Calculated properties

## HfO2 (amorphous, 6.7 surface F per nm²), reaction F* + HfCl4 → Cl* + HfFCl3, at a gas pressure of 10 Pa, in a 1.19 nm² simulation cell
transition-state theory on rev-vdW-DF2//r2SCAN+rVV10 results
remark: not checked against measurements; one patch of a glass that a learned potential made; the slab has a lower form
Arrhenius-form activation energy for release of the gaseous product from the surface at 250 °C: 1.26 eV
log10 of the desorption rate constant of the gaseous product in s⁻¹ at 250 °C: 6.1